{"formula": "wurtzite-stannite Cu2ZnGeS4", "sg": "Pmn21", "case": "I substituting for S (site 1 of 3), 1 in 16", "xc": "DFT-PBEsol", "remark": "doubtful: the moment doesn't fit the electron count, so bands are partly filled on this k-mesh", "calculated gap between the highest occupied and lowest unoccupied levels [eV]": 0.000}
{"formula": "AgCuAsO4", "sg": "I-4", "case": "neutral Li interstitial, 28-atom cell", "xc": "B3LYP", "calculated gap between the highest occupied and lowest unoccupied levels [eV]": 0.000, "net spin magnetisation per cell [Bohr magnetons]": 3, "maximum atom-resolved spin moment [Bohr magnetons]": 0.553}
{"formula": "LiNbO3-type zinc tin trioxide", "case": "Cu substituting for Sn, 1 out of 8", "xc": "PBE0", "calculated gap between the highest occupied and lowest unoccupied levels [eV]": 0.000, "net spin magnetisation per cell [Bohr magnetons]": 1, "maximum atom-resolved spin moment [Bohr magnetons]": 1.093}
{"formula": "stannite-type AZTS", "case": "Mg substituting for Sn, 1 out of 4", "xc": "DFT-PBEsol", "remark": "doubtful: the moment doesn't fit the electron count, so bands are partly filled on this k-mesh", "calculated gap between the highest occupied and lowest unoccupied levels [eV]": 0.000}
{"formula": "Al6NAsSb4", "sg": "C2, monoclinic", "xc": "DFT (LDA)", "calculated gap between the highest occupied and lowest unoccupied levels [eV]": 0.000}
{"formula": "La5Ru3Ga2 intermetallic", "sg": "I2_13, cubic", "case": "Ge substituting for Ga, 1 out of 8", "xc": "hybrid DFT (HSE06)", "calculated gap between the highest occupied and lowest unoccupied levels [eV]": 0.000}
{"formula": "CaAgRhH6 (calcium silver rhodium hydride)", "sg": "F-43m, cubic", "case": "Na substituting for Ca, 1 out of 8", "xc": "r²SCAN0", "calculated gap between the highest occupied and lowest unoccupied levels [eV]": 0.000}
{"formula": "mercury(II) telluride (HgTe)", "sg": "P3_221, trigonal", "case": "As substituting for Hg, 1 out of 12", "xc": "LDA (VWN)", "calculated gap between the highest occupied and lowest unoccupied levels [eV]": 0.000}
{"formula": "AgCNS", "sg": "Pnnm, orthorhombic", "case": "Cd substituting for Ag, 1 out of 8", "xc": "GW (G0W0@r²SCAN)", "calculated gap between the highest occupied and lowest unoccupied levels [eV]": 1.432}
{"formula": "Y2Sc5AlN8 (yttrium scandium aluminum nitride)", "sg": "C2/m, monoclinic", "xc": "DFT-PBEsol", "calculated gap between the highest occupied and lowest unoccupied levels [eV]": 0.122}
{"formula": "zinc telluride (ZnTe)", "case": "vanadium substituting for Zn, 1 out of 16", "xc": "hybrid DFT (HSE06)", "calculated gap between the highest occupied and lowest unoccupied levels [eV]": 1.221, "net spin magnetisation per cell [Bohr magnetons]": 3, "maximum atom-resolved spin moment [Bohr magnetons]": 2.618}
{"formula": "AgH3NBr", "sg": "P2_1/m, monoclinic", "case": "C substituting for N, 1 out of 12", "xc": "HSEsol", "calculated gap between the highest occupied and lowest unoccupied levels [eV]": 1.780, "net spin magnetisation per cell [Bohr magnetons]": 1, "maximum atom-resolved spin moment [Bohr magnetons]": 0.301}